At the r²SCAN level, zinc blende Ga0.75Sc0.25N with Y on 2.08% of the cation sites (stress-free, one quasi-random Ga35Sc12YN48 cell) (remark: not checked against measurements) shows an energy relative to the wurtzite-type (B4) structure of 58.1 meV per formula unit.
According to r2SCAN+rVV10, boron-doped Al$_{0.67}$Sc$_{0.33}$N, hexagonal BN-like polymorph with planarity enforced, 16.7% cation-site doping (stress-free, one quasi-random Al24Sc16B8N48 cell) (remark: not checked against measurements) has an energy relative to the wurtzite-type (B4) structure of 188.5 meV per formula unit.
According to LDA, neodymium-doped GaN, hexagonal BN-like polymorph with planarity enforced, 8.33% cation-site doping (stress-free, one quasi-random Ga44Nd4N48 cell) (remark: not checked against measurements) has an energy relative to the wurtzite-type (B4) structure of 420.6 meV per formula unit.
At the GGA-PBEsol level, (Mg, Nb) co-doped layered hexagonal GaN with 8.33% Mg and 4.17% Nb on the cation sites, layers held flat (stress-free, one quasi-random Ga42Mg4Nb2N48 cell) (remark: not checked against measurements) shows an energy relative to the wurtzite-type (B4) structure of 368.5 meV per formula unit.
At the r2SCAN+rVV10 level, nonpolar layered hexagonal AlN with its layers held flat and beryllium substituting for 4.17% of the cations and oxygen for 4.17% of the anions (stress-free, one quasi-random Al46Be2N46O2 cell) (remark: not checked against measurements) shows an energy relative to the wurtzite-type (B4) structure of 222.9 meV per formula unit.
At the GGA-PBEsol level, Sc-doped rocksalt GaN with 16.7% of the cation sites substituted (stress-free, one quasi-random Ga40Sc8N48 cell) (remark: the same calculation in r2SCAN+rVV10 missed its lab check) shows an energy relative to the wurtzite-type (B4) structure of 566.4 meV per formula unit.
According to r²SCAN, Zn/Si co-doped rocksalt GaN with 8.33% Zn and 8.33% Si on the cation sites (stress-free, one quasi-random Ga40Zn4Si4N48 cell) (remark: the same calculation in r2SCAN+rVV10 missed its lab check) has an energy relative to the wurtzite-type (B4) structure of 895.8 meV per formula unit.
At the HSE06 on r2SCAN+rVV10 geometries level, rock salt GaN with Sc on 50% of the cation sites (stress-free, one quasi-random Ga24Sc24N48 cell) (remark: the same calculation in r2SCAN+rVV10 missed its lab check) shows an energy relative to the wurtzite-type (B4) structure of 156.5 meV per formula unit.
According to HSE06 on r2SCAN+rVV10 geometries, zincblende Al$_{0.75}$Sc$_{0.25}$N containing substitutional Hf (8.33 at.%, cation basis) and C (8.33 at.%, anion basis) (stress-free, one quasi-random Al32Sc12Hf4C4N44 cell) (remark: not checked against measurements) has an energy relative to the wurtzite-type (B4) structure of 141.5 meV per formula unit.
According to r2SCAN+rVV10, layered hexagonal (held flat) AlN with Mg on 8.33% of the cation sites and Ti on 8.33% of the cation sites (stress-free, one quasi-random Al40Mg4Ti4N48 cell) (remark: not checked against measurements) has an energy relative to the wurtzite-type (B4) structure of 131.6 meV per formula unit.
According to r²SCAN, ZB GaN containing 8.33% dysprosium (cation basis) (stress-free, one quasi-random Ga44Dy4N48 cell) (remark: not checked against measurements) has an energy relative to the wurtzite-type (B4) structure of 24.8 meV per formula unit.
According to HSE06 on r2SCAN+rVV10 geometries, Gd-doped rocksalt Al$_{0.75}$Sc$_{0.25}$N with 2.08% of the cation sites substituted (stress-free, one quasi-random Al35Sc12GdN48 cell) (remark: the same calculation in r2SCAN+rVV10 missed its lab check) has an energy relative to the wurtzite-type (B4) structure of 187.5 meV per formula unit.